## KMgP (P4/nmm), (103) surface, ending in KP over Mg
DFT-r2SCAN results
Δz of surface P (positive away from the slab center): -0.14 angstrom
Δz of surface K (positive away from the slab center): 0.10 angstrom

## MgCaSi (Pnma), (100) surface plane, Ca-terminated, with Mg beneath
DFT-r2SCAN results
Δz of surface Ca (positive away from the slab center): -0.25 angstrom

## LuCuAs2 (P4/nmm), (100) surface, ending in LuCuAs2 over LuCuAs2
DFT-r2SCAN results
Δz of surface Lu (positive away from the slab center): -0.29 angstrom
Δz of surface Cu (positive away from the slab center): -0.34 angstrom

## CaSrSe2 (R-3m), (10-14) surface plane, CaSrSe2-terminated, with CaSrSe2 beneath
r2SCAN+rVV10 results
Δz of surface Se (positive away from the slab center): 0.03 angstrom
Δz of surface Sr (positive away from the slab center): -0.01 angstrom
Δz of surface Ca (positive away from the slab center): -0.13 angstrom

## Mg2MnP2O8 (P21/c), (011) surface plane, O-terminated, with Mg, O, P and O beneath
r2SCAN+U results
Δz of surface O (positive away from the slab center): -0.12 angstrom

## SnZnTb (P63/mmc), (10-10) surface plane, terminated by 0.5 Tb (out of 2 Tb), with Zn (out of ZnSn), Sn (out of ZnSn), 1.5 Tb (out of 2 Tb) and ZnSn beneath
DFT-r2SCAN results
Δz of surface Tb (positive away from the slab center): -0.28 angstrom

## ZnBaO2 (Cmcm), (010) surface plane, O-terminated, with Ba beneath
DFT-r2SCAN results
Δz of surface O (positive away from the slab center): -0.20 angstrom

## AlGaFe6 (P4/mmm), (112) surface plane, AlGaFe6-terminated, with AlGaFe6 beneath
DFT-r2SCAN results
Δz of surface Fe (positive away from the slab center): -0.06 angstrom
Δz of surface Ga (positive away from the slab center): 0.28 angstrom
Δz of surface Al (positive away from the slab center): 0.23 angstrom

## UO5Se (P21/m), (10-1) surface plane, terminated by 2 O, with O2Se beneath
r2SCAN+rVV10 results
Δz of surface O (positive away from the slab center): -0.01 angstrom

## Mn2WB4 (Immm), (001) surface plane, Mn-terminated, with B beneath
DFT-r2SCAN results
Δz of surface Mn (positive away from the slab center): 0.06 angstrom

## SrGa2As2 (P2/m), (210) surface, ending in Ga over 2 Ga
DFT-r2SCAN results
Δz of surface Ga (positive away from the slab center): -0.63 angstrom

## YSr2SbO6 (R-3), (10-14) surface plane, O-terminated, with O and Sr2YSbO2 beneath
DFT-r2SCAN results
Δz of surface O (positive away from the slab center): -0.34 angstrom